Computed values

Ru2Si [C2/m], (100) surface, 4.9 Å film
functional: MGGAC
DOS within ~0.2 eV of E_F: 0.998 states/eV per atom